Q: What does rev-vdW-DF2 give for O₂ on Rh(111) in the presence of preadsorbed Cp (1.3 × 10¹⁴ cm⁻²) (cell cross-section 1.57 nm^2)?
A: The net Bader charge of the adsorbate is -0.81 e, the Δφ on adsorption is 0.16 eV and the highest adsorbate normal-mode frequency (harmonic approximation) is 656 cm-1.

Q: What does rev-vdW-DF2 give for SiH₂OH adsorbate on the silicon-terminated (112) face of tetragonal-phase MoSi₂?
A: The net Bader charge of the adsorbate is -0.43 e, the adsorption-induced work function change at a coverage of one adsorbate per 1.24 nm² is -0.42 eV and the highest adsorbate normal-mode frequency (harmonic approximation) is 3589 cm-1.

Task: estimate the rev-vdW-DF2 result for Si(CH3)2(OC(CF3)(CHC(CF3)(O))) adsorbed on Ru(0001).
Answer: net Bader charge of the adsorbate -0.92 e, adsorption-induced work function change at a coverage of one adsorbate per 1.59 nm² -0.19 eV and highest adsorbate normal-mode frequency (harmonic approximation) 3067 cm-1

Task: estimate the r2SCAN+rVV10 result for AlEt3 adsorbed on bare anatase TiO2(101) (coverage 0.86 per nm², intact) (remark: at best metastable, as a reacted form is lower in r2SCAN+rVV10).
Answer: net Bader charge of the adsorbate 0.24 e and change in vacuum level on adsorption -0.08 eV

Task: estimate the rev-vdW-DF2 result for SiF2CH3 adsorbed on Si-terminated CoSi2(111).
Answer: net Bader charge of the adsorbate -0.04 e, adsorption-induced work function change at a coverage of one adsorbate per 1.12 nm² 0.19 eV and highest adsorbate normal-mode frequency (harmonic approximation) 3028 cm-1

Task: estimate the r2SCAN+rVV10 result for AlMe3 adsorbed on bare Cu(111) (coverage 1.14 per nm², intact) (remark: some Bader basins are ill defined).
Answer: net Bader charge of the adsorbate 0.19 e

Task: estimate the rev-vdW-DF2 result for CO₂ adsorbed on C-precovered Ir(111) with 3.9 C atoms per nm² (cell cross-section 1.03 nm^2) (remark: the search may have missed a lower arrangement of the layer).
Answer: net Bader charge of the adsorbate -0.02 e, Δφ on adsorption -0.10 eV and highest adsorbate normal-mode frequency (harmonic approximation) 2328 cm-1

Q: What does rev-vdW-DF2 give for SiC/PtSi(011), Si-terminated, axes b < a < c?
A: The net Bader charge of the adsorbate is -0.65 e, the adsorption-induced work function change at a coverage of one adsorbate per 1.58 nm² is -0.09 eV and the highest adsorbate normal-mode frequency (harmonic approximation) is 770 cm-1.

Task: estimate the r2SCAN+rVV10 result for atomic N adsorbed on TiN(111), with a full layer of O in the places of the next N (coverage 1.08 per nm²) (remark: an idealized termination; a bond of the surface opens).
Answer: net Bader charge of the adsorbate -0.98 e, ΔΦ -0.74 eV and absolute Hirshfeld spin moment of the adsorbate 0.00 μB

Q: What does rev-vdW-DF2 give for Rh(PF₃)₄ adsorbed on Si-terminated MnP-type RhSi(011) (axes b < a < c) (remark: some starts fell apart, so it may be short-lived)?
A: The net Bader charge of the adsorbate is -0.53 e, the adsorption-induced work function change at a coverage of one adsorbate per 1.58 nm² is 0.26 eV and the highest adsorbate normal-mode frequency (harmonic approximation) is 877 cm-1.

Task: estimate the r2SCAN+rVV10 result for Hf(NEtMe)4 adsorbed on bare monoclinic ZrO2(-111) (molecular adsorption, coverage 0.75 nm⁻²).
Answer: net Bader charge of the adsorbate 0.10 e and change in vacuum level on adsorption -0.52 eV

Q: What does r2SCAN+rVV10 give for Mo(NMe2)4 adsorbed on bare Mo(110) (molecular adsorption, coverage 0.89 nm⁻²) (remark: partly dissociated, with a bond stretched by over 18%)?
A: The net Bader charge of the adsorbate is -1.08 e and the ΔΦ is -1.79 eV.

Task: estimate the rev-vdW-DF2 result for Co(CH₂CHCH₂)(CO) on Co(0001).
Answer: net Bader charge of the adsorbate -0.74 e, adsorption-induced work function change at a coverage of one adsorbate per 0.85 nm² -0.63 eV and highest adsorbate normal-mode frequency (harmonic approximation) 3070 cm-1

Task: estimate the r2SCAN+rVV10 result for the chlorine adatom on GaAs(110) functionalized with one OH group at each top-layer gallium and one hydrogen atom at each top-layer arsenic (adsorbate density 0.74 nm^-2) (remark: a bond of the surface opens).
Answer: net Bader charge of the adsorbate -0.65 e, change in vacuum level on adsorption -0.15 eV and absolute Hirshfeld spin moment of the adsorbate 0.00 μB

Task: estimate the r2SCAN+rVV10 result for SiMe3Cl adsorbed on β-Si3N4(0001) with 6.0 F and 6.0 NH per nm² (molecular adsorption, coverage 0.67 nm⁻²).
Answer: net Bader charge of the adsorbate 0.04 e and change in vacuum level on adsorption -0.46 eV

Q: What does r2SCAN+rVV10 give for AsH₃ adsorbed on unsupported graphene (molecular adsorption, coverage 0.77 nm⁻²)?
A: The net Bader charge of the adsorbate is 0.01 e and the ΔΦ is 0.02 eV.